In2Ga4Te3S3, Sb atom occupying a Te lattice site (next to 3 Ga) in a sheet, on 1 of 9 sublattice sites | r2SCAN+D3(BJ) (remark: doubtful) | substitution energy 1.46 eV
rhombohedral Zr3NbS8 (#166), neutral S self-interstitial, 24-atom supercell | r2SCAN+rVV10 | density of states within about 0.4 eV of the Fermi level 0.350 states/eV per atom
hexagonal LaPdAs (#194), Sb atom occupying an As lattice site, on 1 of 8 sublattice sites | PBEsol (remark: doubtful: the average over energy may be far from the value at the Fermi level itself, and can even change the other way) | density of states within about 0.4 eV of the Fermi level 0.480 states/eV per atom
L21 YAg2In(110) slab, 7.3 Å thin film | HSE06 | density of states within about 0.2 eV of the Fermi level 0.470 states/eV per atom